DFT results

- amorphous SiO2 on amorphous InGaZnO4 (model 2), O atom (bonded to 3 Si at 1.75 to 1.88 Å; 4.6 Å from the defect's centre; 4.8 Å into the amorphous SiO2 from the interface) at an O vacancy (charge +2; 4.4 Å into the amorphous SiO2 from the interface) in a stack: HSE06 ΔSCF (remark: atoms' shifts narrowly missed their lab check; one small model of the interface; not converged with the cell's size; includes this model's interface dipole) core-level O 1s binding-energy shift (relative to the mean line inside the amorphous InGaZnO4 without the defect) 4.99 eV
- (-111) surface of monoclinic HfO2, bare at first, then loaded with 10.7 HCl per nm², in-plane supercell area: 1.31 nm2: r²SCAN+rVV10 (remark: a rebuilt layer, which a real surface needn't reach) mean Bader charge (added H bonded to 1 O) 0.64 e, mean H-O bond length (added H bonded to 1 O) 0.987 Å
- Y/Nb co-doped tetragonal HfO2 (P42/nmc) with 6.25% Y and 6.25% Nb on the cation sites, epitaxially strained to the (001) plane of the polar phase at -2% biaxial strain, in its own lowest-energy orientation, single Hf28Y2Nb2O64 SQS: r²SCAN+rVV10 (remark: the tetragonal cell is distorted, and is tetragonal only on average) effective coordination number of O 3.2, mean bond length of O 2.112 Å
- monoclinic ZrO2, nitrogen-vacancy pair (NO–VO), q = +1, 3-fold and 4-fold coordinated O sites, host O–Zr bond lengths 2.05–2.16 Å and 2.15–2.27 Å, respectively: r2SCAN (remark: such values missed their lab check, which had only other elements) initial-state Zr 3d binding-energy shift from the perfect crystal (one atom 1.9 Å from the defect's centre, the lower in value of 2 sorts there) -0.19 eV, initial-state Zr 3d binding-energy shift from the perfect crystal (one atom 1.9 Å from the defect's centre, the higher in value of 2 sorts there) -0.09 eV, initial-state Zr 3d binding-energy shift from the perfect crystal (one atom 2.7 Å from the defect's centre) 0.10 eV, initial-state Zr 3d binding-energy shift from the perfect crystal (one atom 3.2 Å from the defect's centre) 0.23 eV, initial-state Zr 3d binding-energy shift from the perfect crystal (one atom 3.3 Å from the defect's centre) 0.33 eV, initial-state Zr 3d binding-energy shift from the perfect crystal (one atom 5.1 Å from the defect's centre) 0.39 eV
- gaseous ReH3⁺, quartet, cation of: rhenium trihydride: ωB97X-D3(BJ) Hirshfeld charge on the Re atom 0.91 e, Hirshfeld charge on each H atom 0.03 e, Hirshfeld spin population on the Re atom 2.96, Hirshfeld spin population on each H atom 0.01
- O2 adsorbed on bare Al(111), coverage 0.91 per nm², reacted: split into 2 × O (on Al), 1 O-O bond opened: rev-vdW-DF2 shortest bond from adsorbate O to surface Al 1.84 Å
- SiH2Cl2(ads) → SiHCl2(ads) + H(ads) on Ti5Si3(0001) with mixed Si/Ti termination: harmonic transition-state theory on optB88-vdW//rev-vdW-DF2 (remark: the same calculation in rev-vdW-DF2 missed its lab check on barriers; the program warned about an electronic state; the saddle has no imaginary mode on a rigid slab; it probably has a faster way to split) log10 of the forward rate constant in s⁻¹ (200 °C) 8.9, log10 of the forward rate constant in s⁻¹ (300 °C) 9.6, log10 of the forward rate constant in s⁻¹ (400 °C) 10.1, log10 of the backward rate constant in s⁻¹ (300 °C, per site at unit coverages) -1.0
- Si substituting for Mo at the Σ9 (114)[1-10] symmetric tilt grain boundary in bcc Mo, one Si atom per 0.21 nm² of boundary, pulled along its normal at 0 K with the lateral lattice held, 36-site bicrystal 4.5 Å across at its narrowest with boundaries 14 Å apart: RPBE (remark: not checked against measurements; usually a few % past an instability) ideal tensile strength (the highest normal stress) 23.6 GPa
- non-crystalline SiO2 with 4.1 surface OH groups per square nanometer, reaction O-[C3H9Si]* + CoCp2 → O-Co(C5H5)* + [C3H9Si]C5H5 (CoCp2 = bis(cyclopentadienyl)cobalt) at a full inhibitor layer of (dimethylamino)trimethylsilane (bound by SiMe3(NMe2) + H* → SiC3H9* + C2H7N; 2.8 per nm²), 1.45 nm² surface unit cell, gas-phase pressure of 10 Pa: transition-state theory on HSE06-D3(BJ)//r²SCAN+rVV10 (remark: not checked against measurements; from a constrained structure, not a true saddle; one patch of a glass that a learned potential made; the slab has a lower form; with estimated vibrations) log10 of the rate constant of the reaction from the adsorbed state in s⁻¹ (250 °C) -25.3
- elementary step CH2CHCCH* + O* → CHCHCCH* + OH* on Ru(10-15): r²SCAN+rVV10//rev-vdW-DF2 (remark: the same calculation in rev-vdW-DF2 missed its lab check) activation barrier from the separately adsorbed reactants 1.55 eV
- gaseous YH(OMe)2, name: hydridodimethoxoyttrium: ωB97X-D3(BJ) Y-H distance (center to ligand) 2.036 Å, Y-O distance (center to ligand) 2.017 Å, H-Y-O angle 119 degrees, O-Y-O angle 123 degrees
- PdP2 (C2/c, #15): r²SCAN+rVV10//rev-vdW-DF2 (remark: not checked against measurements; counts from a falsely ferromagnetic state of an element) harmonic free energy of formation at 200 °C (from solid Pd and black phosphorus) -0.472 eV/atom, harmonic free energy of formation at 300 °C (from solid Pd and black phosphorus) -0.467 eV/atom, harmonic free energy of formation at 400 °C (from solid Pd and black phosphorus) -0.463 eV/atom
- a-InGaZnO4 (cooling rate 270 K/ps), O atom (bonded to 1 In, 1 Ga and 1 Zn; to 1 In, 2 Ga and 1 Zn without the defect; 2.38 Å from the defect) at an O vacancy (charge +2; the missing O was bonded to 1 In, 1 Ga and 2 Zn; nearest metals Zn at 1.6 Å, In at 2.3 Å, Zn at 2.3 Å, Ga at 2.7 Å and In at 3.4 Å): HSE06 on r²SCAN geometries (remark: such values missed their lab check; a learned potential made the glass) quadrupole coupling C_Q of ¹⁷O 5.14 MHz
- gas-phase dissociative ionization e⁻ + Si(OH)2(OMe) → Si(OH)(OMe) + OH⁺ + 2 e⁻: CCSD(T)//ωB97X-D3(BJ) (remark: not checked against measurements) thermochemical threshold energy at 0 K 16.30 eV
- SiClOCH(CH2N(CH3)2)(CH3)* → dmap* + SiCl* on Ni-terminated δ-Ni2Si(100) (b < a < c), dmap: 1-dimethylamino-2-propoxide: RPBE//rev-vdW-DF2 (remark: the barrier may be far too high, as the path may not begin at the reactant's lowest pose) activation barrier from the adsorbed reactant 1.33 eV
- a-InGaZnO (In:Ga:Zn = 10:1:1), In atom (bonded to 5 O; 2.52 Å from the defect) at an O vacancy (charge 0; the missing O was bonded to 4 In; nearest metals In at 2.0 Å, In at 2.0 Å, In at 2.5 Å, In at 3.0 Å and Zn at 3.4 Å): r2SCAN (remark: such values missed their lab check, which had only other elements; a learned potential made the glass; it may ionize in a larger cell) quadrupole coupling C_Q of ¹¹⁵In -361 MHz, field-gradient asymmetry η 0.32
- dissociation of BH2N(C(CH3)(NCH3))(CH3)* into Me-amd* and BH2* on Ir(111), Me-amd: N,N'-dimethylacetamidinate: optB88-vdW//rev-vdW-DF2 (remark: the same calculation in rev-vdW-DF2 missed its lab check; a bond is so stretched that an adsorbate may be little more than its pieces; only an estimate, as no saddle converged; further bonds break past the saddle) activation barrier from the adsorbed reactant 0.73 eV
- a free-standing (-111) film of 6 cation layers cut from monoclinic (P21/c) Hf0.5Zr0.5O2, Hf and Zr in alternate planes, bare, doped with 2 Y for Hf and 1 O vacancy per 44 Å² cell, dopants in the outermost cation layer: PBEsol on r²SCAN+rVV10 geometries (remark: not checked against measurements) solution energy (taking up bixbyite Y2O3 and giving off monoclinic HfO2) -0.333 eV per Y, change on doping in the vacuum-level step (face near the dopants minus far face) -1.07 eV
- monoclinic HfO2, space group P21/c, with Al on 3.12% and Ta on 3.12% of cation sites, 0 GPa, Hf30AlTaO64 quasirandom supercell, single configuration: HSE06 on r²SCAN+rVV10 geometries (remark: not checked against measurements) highest filled level relative to the polar Pca21 phase's (aligned at the anions) 0.02 eV, lowest empty level relative to the polar Pca21 phase's (aligned at the anions) -0.04 eV
- gaseous Mn(MeCp)(CO), name: carbonyl(methylcyclopentadienyl)manganese: ωB97M-V//ωB97X-D3(BJ) (remark: not checked against measurements; spin-contaminated) vertical electron affinity 0.29 eV, adiabatic electron affinity 0.49 eV, anion vertical detachment energy 0.80 eV
- amorphous Hf2Si2O5N2, reaction Si-N + NH3 → Si-NH2 + H-N of one molecule with one Si-N bond, at one 1.72 Å bond picked as typical, with the attacked Si bonded to 2 O and 2 N, and the leaving N to 3 Si at angles of 109° and 128° to the bond: r²SCAN on r²SCAN+rVV10 geometries (remark: not checked against measurements; a learned potential made the glass; the search is unsure in glasses with a metal) energy of the molecule beside the bond before it reacts (relative to the free gas and the empty glass) 0.60 eV
- Si-site-doped SiGe (F-43m) with 8.7×10²⁰ Ga atoms per cm³ (3.7% of that sublattice), ordered alloy supercell, periodic charge-neutral doping, pristine r2SCAN lattice constants, SOC not included: HSE06 on r²SCAN geometries (remark: not checked against measurements) Fermi level below the valence band edge 0.334 eV, Fermi level below the conduction band edge 1.315 eV
- MgO, rhenium at the magnesium position (ReMg): HSE06 zero phonon line (hole capture at charge +1) 3.61 eV, relaxation energy (hole capture at charge +1) 1.18 eV, mean phonon energy (hole capture at charge +1) 79 meV, lower bound on the Huang Rhys factor (hole capture at charge +1) 14.8, classical barrier to nonradiative capture (hole capture at charge +1) 1.25 eV, emission peak if radiative (hole capture at charge +1) 2.43 eV
- diamond-cubic Ge (Fd-3m), interstitial Zn, in the growth that favours it most, with chemical potentials relative to the elements of 0 eV for Zn: r²SCAN with HSE06 band edges (remark: an unsure finite-size correction; a lower state may be missing; not checked against measurements) formation energy with Fermi level at valence band top (charge +2) 2.27 eV, formation energy with Fermi level at valence band top (charge +1) 2.28 eV, formation energy with Fermi level at valence band top (charge 0) 2.65 eV, formation energy with Fermi level in mid gap 2.65 eV
- a parallel bilayer of MoS2 in AbA BcB stacking, at -2% biaxial strain, sites lettered from the bottom, anions in capitals: rev-vdW-DF2 with spin-orbit coupling (remark: not checked against measurements) valence band maximum relative to the vacuum above (at Γ) -5.892 eV, share of the valence band maximum on layer 1 from the bottom 47 %, share of the valence band maximum on layer 2 from the bottom 53 %, conduction band minimum relative to the vacuum above (at 0.53 of the way from Γ to K) -4.526 eV, share of the conduction band minimum on layer 1 from the bottom 59 %, share of the conduction band minimum on layer 2 from the bottom 41 %
- an interstitial N2 molecule in amorphous In-Ga-Zn oxide (In:Ga:Zn = 1:2:1), at a site beside a void where it rests at charge 0 as an N2 molecule, with N bonded to no metal, and N bonded to no metal, Fermi level at the conduction band minimum, against N2 gas: r2SCAN (remark: a learned potential made the glass; not checked against measurements; without dispersion; one site in one model) formation energy (charge 0) 0.52 eV
- t-phase (P42/nmc) ZrO2 with La dopants on 6.25% of cation sites and both compensating (1.56%) and uncompensated (1.56%) vacancies on the O sublattice, 0 GPa, Zr30La2O62 quasirandom supercell, single configuration: HSE06 (remark: not checked against measurements; the tetragonal cell is distorted, and is tetragonal only on average) mean optical permittivity 4.82
- HF-promoted aqueous-phase hydrolysis of the Si-Ge linkage in the Si(GeH3)(OH)2-GeH3 cluster representing SiGe, 3 additional explicit H₂O, etchant at 1 mol L⁻¹, alternative pathway (associative) rather than the lowest found: ωB97M-V/C-PCM//B3LYP-D4 (remark: this method missed its lab check; ωB97M-V's barriers for Ge and SiGe are far above those from measured etch rates) Gibbs energy barrier at 25 °C (largest rise from the reactants or any minimum reached first) 97.3 kJ/mol
- GaP, interstitial nitrogen diffusion, path: the lowest for long-range travel, charge 0: HSE06 (remark: not checked against measurements) lowest principal value of the saddle's elastic dipole less the ground state's orientation average (positive if it expands the crystal) -5.0 eV, middle principal value of the saddle's elastic dipole less the ground state's orientation average (positive if it expands the crystal) -1.8 eV, highest principal value of the saddle's elastic dipole less the ground state's orientation average (positive if it expands the crystal) 5.4 eV
- NiSi (Pnma, #62), zinc at the nickel position (ZnNi): RPBE on r²SCAN geometries (remark: not checked against measurements) solution energy (against bulk Zn and bulk Ni) 2.19 eV
- Cl⁺ fragment ion production via e⁻ + CrCl3 → CrCl2 + Cl⁺ + 2e⁻ in the gas phase: CCSD(T)//ωB97X-D3(BJ) (remark: not checked against measurements; some of this molecule's thresholds have a large triples correction) thermochemical threshold energy at 0 K 15.83 eV
- atomic O adsorbed on bare tetragonal SrTiO3(001), SrO-ended, coverage 0.83 per nm²: r²SCAN+rVV10 (remark: the real surface's reconstruction is left out) net Bader charge on the adsorbate -0.75 e, vacuum level shift on adsorption 0.44 eV, magnitude of the adsorbate's Hirshfeld spin moment 0.00 μB